According to r2SCAN+rVV10, a surface Ir atom (bonded to 9 Ir, and to Si of the adsorbate; 0.1 Å above the adsorbate-free surface's top heavy atom) beside reacted SiMeCl3 (split into CH3Cl2Si (on Ir) and Cl (on Ir)) on pristine iridium (111) substrate (at a coverage of 0.98/nm²) (remark: other products may be lower) has a shortest Ir–Ir bond length of 2.69 Å, a d$_{max}$(Ir–Ir) of 2.76 Å and an Ir(surface)-Si(adsorbate) bond distance of 2.29 Å.